Simulation summary

Task: estimate the r2SCAN molecular dynamics result for the recoil ejection of OH from the surface of amorphous HfO2 with 6.7 OH per nm² (kick along the outward normal to the group OH as a whole, which has 1 O-Hf bond to the surface and whose O lies 0.54 Å below the highest atom, 1.19 nm² cell at 0 K, one trajectory after a recoil of 6.675 eV) (remark: a learned potential made the glass).
Answer: magnetic moment enclosed by the atom-centred spheres of the OH at a simulation time of 6.35 fs 0.00 Bohr magnetons, magnetic moment enclosed by the atom-centred spheres of the OH at a simulation time of 13.46 fs 0.00 Bohr magnetons, magnetic moment enclosed by the atom-centred spheres of the OH at a simulation time of 20.19 fs 0.00 Bohr magnetons, magnetic moment enclosed by the atom-centred spheres of the OH at a simulation time of 29.11 fs 0.00 Bohr magnetons, magnetic moment enclosed by the atom-centred spheres of the OH at a simulation time of 39.61 fs 0.00 Bohr magnetons and magnetic moment enclosed by the atom-centred spheres of the OH at a simulation time of 51.61 fs 0.33 Bohr magnetons